Crystal, Space group, Case, Functional, Remark, Result
near-interfacial S_Si defect with H incorporated in Si4O5N2-on-Si(001), -, distance from interface 1 into the Si: 2.9 Å, HSE, one site in one model, M_tot (spin) for charge state -1 0.00 Bohr magnetons
ordered Sc0.125Al0.875N, "Cm, monoclinic", "substitutional Au on the Al site, ordered-alloy cell, site 2a, N coordination number 4, mean distance to these N atoms 1.91 Å, with elemental reference states as the atomic chemical potentials", r2SCAN with HSE06 band edges, not checked against measurements, formation energy for EF in the middle of the band gap 7.40 eV; defect charge state q (EF at midgap) -2 e
amorphous In-Ga-Zn oxide (In:Ga:Zn = 3:2:1), -, "Zn atom (bonded to 5 O at 1.99 to 2.21 Å), defect-free, quenched sample 8", r2SCAN with semicore states, such values missed their lab check; a learned potential made the glass, ⁶⁷Zn quadrupolar coupling constant C_Q 11.5 MHz
amorphous InGaZnO_x (In/Ga/Zn molar ratio 1/3/6), -, "Ga atom (bonded to 4 O at 1.83 to 1.94 Å), quenched sample no. 8, free of defects", LAK on r2SCAN geometries, such values missed their lab check; a learned potential made the glass, C_Q(⁷¹Ga) -10.8 MHz
CH3CH2OH* dissociation to CH3CH2O* + H* on CO/Mo(110) with 10.7 CO species/nm², -, 1.12 nm² of surface per periodic cell, rev-vdW-DF2, not checked against measurements, "energy change of the surface reaction, each species adsorbed on its own -1.03 eV"
gaseous CoF(NH2), -, name: amidofluorocobalt, binary-encounter-Bethe (BEB) theory on G0W0 levels//ωB97X-D3(BJ), not checked against measurements, maximum total electron ionization cross section σ_max 7.67 Å²; electron energy E_max at peak ionization cross section 102 eV
InN(0001) surface with hydrogen adatoms, -, "reaction InCH3(g) + H* → InH(CH3)* (insertion in a surface bond) at a surface In atom, H coverage of 3/4 monolayer, surface supercell of 1.30 nm²", rev-vdW-DF2//r2SCAN+rVV10, not checked against measurements, "pre-reaction adsorption energy, negative when bound -1.99 eV"
Al/V co-doped tetragonal ZrO2 (P42/nmc) with 3.12% Al and 3.12% V on the cation sites, -, "zero stress, one Zr30AlVO64 special quasirandom structure (SQS)", r2SCAN+rVV10, -, ECN(Al) 4.0; mean bond distance of Al to its bonded neighbours 1.847 Å; ECN(Zr) 6.5; mean bond distance of Zr to its bonded neighbours 2.145 Å; ECN(V) 4.0; mean bond distance of V to its bonded neighbours 1.745 Å
bond scission in a free YCl2(NiPr2) molecule to form YCl2 and NiPr2, -, -, B2GP-PLYP-D3(BJ)//ωB97X-D3(BJ), not checked against measurements, dissociation energy at 0 K 3.99 eV
Pt, "Fm-3m, cubic", "close-packed B-type step (triangular microfacet) on the (111) surface, no reconstruction, monolayer-high, from the (553) vicinal surface with 10.4 Å wide terraces", r2SCAN+rVV10 on rescaled PBEsol geometries, such dipoles came out smaller than the few measured ones, step-edge dipole p_step per unit cell along the step (positive if the work function drops) 0.181 D
dissociation of adsorbed AlHCl into AlCl* and H* on Al-terminated NiAl(100), -, -, r2SCAN+rVV10//rev-vdW-DF2, the same calculation in rev-vdW-DF2 missed its lab check, barrier height from the adsorbed reactant to the transition state 0.46 eV
diffusion of the pair of substitutional Zn and a vacancy on Si sites along the (211) twin boundary in C11b MoSi2, -, -, r²SCAN, not checked against measurements, diffusion barrier along [1-20] 1.76 eV; diffusion barrier along [21-5] 1.76 eV; lowest-direction migration energy relative to bulk 1.12 eV